{"compound": "ScRhCuZn", "space_group": "F-43m, no. 216", "method": "r2SCAN", "optical dielectric constant (real part, 633 nm)": -2.5, "absorptive part ε2 of the complex permittivity for 633 nm light": 10}
{"compound": "SrAg4F12", "space_group": "Im-3m, no. 229", "method": "r2SCAN", "optical dielectric constant (real part, 633 nm)": -4.5, "absorptive part ε2 of the complex permittivity for 633 nm light": 1.1}
{"compound": "CaSc2In3", "space_group": "P4/mmm", "method": "r2SCAN", "optical dielectric constant (real part, 633 nm)": 0.72, "absorptive part ε2 of the complex permittivity for 633 nm light": 23}
{"compound": "Ni3In2Te2", "space_group": "R-3m, no. 166", "method": "r2SCAN", "optical dielectric constant (real part, 633 nm)": 6.4, "absorptive part ε2 of the complex permittivity for 633 nm light": 17}
{"compound": "WMn2B4", "space_group": "Immm, no. 71", "method": "r2SCAN", "optical dielectric constant (real part, 633 nm)": 1.8, "absorptive part ε2 of the complex permittivity for 633 nm light": 22}
{"compound": "YZrRh", "space_group": "Pmmn, no. 59", "method": "r2SCAN", "optical dielectric constant (real part, 633 nm)": -4.3, "absorptive part ε2 of the complex permittivity for 633 nm light": 19}
{"compound": "HoIr2", "space_group": "Fd-3m, no. 227", "method": "r2SCAN", "optical dielectric constant (real part, 633 nm)": -6.3, "absorptive part ε2 of the complex permittivity for 633 nm light": 38}
{"compound": "SrCaPtAu", "space_group": "F-43m, no. 216", "method": "r2SCAN", "optical dielectric constant (real part, 633 nm)": 1.1, "absorptive part ε2 of the complex permittivity for 633 nm light": 22}
{"compound": "FeNi2", "space_group": "Cmcm", "method": "r2SCAN", "optical dielectric constant (real part, 633 nm)": -4.0, "absorptive part ε2 of the complex permittivity for 633 nm light": 30}
{"compound": "TiNiGa", "space_group": "P63/mmc", "method": "r2SCAN", "optical dielectric constant (real part, 633 nm)": 0.13, "absorptive part ε2 of the complex permittivity for 633 nm light": 18}
{"compound": "PaPt2Al", "space_group": "P6_3/mmc, no. 194", "method": "r2SCAN", "optical dielectric constant (real part, 633 nm)": 1.4, "absorptive part ε2 of the complex permittivity for 633 nm light": 16}
{"compound": "In15Bi", "space_group": "P-6m2, no. 187", "method": "r2SCAN", "optical dielectric constant (real part, 633 nm)": -44, "absorptive part ε2 of the complex permittivity for 633 nm light": 15}
{"compound": "Mg3Au2Ga3", "space_group": "Cmcm, no. 63", "method": "r2SCAN", "optical dielectric constant (real part, 633 nm)": -11, "absorptive part ε2 of the complex permittivity for 633 nm light": 19}
{"compound": "V2IrAl", "space_group": "F-43m, no. 216", "method": "r2SCAN", "optical dielectric constant (real part, 633 nm)": 23, "absorptive part ε2 of the complex permittivity for 633 nm light": 21}
{"compound": "Mg2NbPd8", "space_group": "C2/m, no. 12", "method": "r2SCAN", "optical dielectric constant (real part, 633 nm)": -0.21, "absorptive part ε2 of the complex permittivity for 633 nm light": 34}
{"compound": "Zr2CSb", "space_group": "R-3m, no. 166", "method": "r2SCAN", "optical dielectric constant (real part, 633 nm)": 2.5, "absorptive part ε2 of the complex permittivity for 633 nm light": 17}
{"compound": "Re6RhPt", "space_group": "P-6m2, no. 187", "method": "r2SCAN", "optical dielectric constant (real part, 633 nm)": 9.1, "absorptive part ε2 of the complex permittivity for 633 nm light": 27}
{"compound": "La2Rh3PdSb4", "space_group": "P-4m2, no. 115", "method": "r2SCAN", "optical dielectric constant (real part, 633 nm)": 2.5, "absorptive part ε2 of the complex permittivity for 633 nm light": 11}
{"compound": "Cu2GeTe2Se", "space_group": "Imm2", "method": "r²SCAN+rVV10", "optical dielectric constant (real part, 633 nm)": 5.2, "absorptive part ε2 of the complex permittivity for 633 nm light": 5.5}
{"compound": "SrFe6Ge6", "space_group": "P6/mmm, no. 191", "method": "r2SCAN", "optical dielectric constant (real part, 633 nm)": 6.6, "absorptive part ε2 of the complex permittivity for 633 nm light": 20}
{"compound": "Mn2ZnGe", "space_group": "P4/mmm, no. 123", "method": "r2SCAN", "optical dielectric constant (real part, 633 nm)": 4.7, "absorptive part ε2 of the complex permittivity for 633 nm light": 19}
{"compound": "Pt2Ag2Au5", "space_group": "P-1, no. 2", "method": "r2SCAN", "optical dielectric constant (real part, 633 nm)": -9.4, "absorptive part ε2 of the complex permittivity for 633 nm light": 15}
{"compound": "Ir2Al8Ge", "space_group": "C2/m, no. 12", "method": "r2SCAN", "optical dielectric constant (real part, 633 nm)": 16, "absorptive part ε2 of the complex permittivity for 633 nm light": 28}
{"compound": "Y6SnAs2Se3", "space_group": "C2/m", "method": "r²SCAN+rVV10", "optical dielectric constant (real part, 633 nm)": 5.0, "absorptive part ε2 of the complex permittivity for 633 nm light": 7.1}
{"compound": "Sr2Cu3AgGe4", "space_group": "P-4m2, no. 115", "method": "r2SCAN", "optical dielectric constant (real part, 633 nm)": -9.7, "absorptive part ε2 of the complex permittivity for 633 nm light": 8.5}
{"compound": "Sr2PtGaN", "space_group": "P2_1/m, no. 11", "method": "r2SCAN", "optical dielectric constant (real part, 633 nm)": 2.6, "absorptive part ε2 of the complex permittivity for 633 nm light": 1.9}
{"compound": "lanthanum monotelluride", "space_group": "P6_3/mmc, no. 194", "method": "r²SCAN+rVV10", "optical dielectric constant (real part, 633 nm)": 2.3, "absorptive part ε2 of the complex permittivity for 633 nm light": 2.9}
{"compound": "Zr3Pt2", "space_group": "P4/mbm, no. 127", "method": "r2SCAN", "optical dielectric constant (real part, 633 nm)": -7.0, "absorptive part ε2 of the complex permittivity for 633 nm light": 23}
{"compound": "LiRh3Cd4", "space_group": "I4/mmm, no. 139", "method": "r2SCAN", "optical dielectric constant (real part, 633 nm)": -7.3, "absorptive part ε2 of the complex permittivity for 633 nm light": 15}
{"compound": "YZnGa3", "space_group": "C2, no. 5", "method": "r2SCAN", "optical dielectric constant (real part, 633 nm)": -2.2, "absorptive part ε2 of the complex permittivity for 633 nm light": 29}
{"compound": "ZrPd6Al5", "space_group": "Cmmm", "method": "r2SCAN", "optical dielectric constant (real part, 633 nm)": -4.7, "absorptive part ε2 of the complex permittivity for 633 nm light": 19}
{"compound": "Ag2AuSbTe4", "space_group": "P2/m, no. 10", "method": "r²SCAN+rVV10", "optical dielectric constant (real part, 633 nm)": 1.2, "absorptive part ε2 of the complex permittivity for 633 nm light": 27}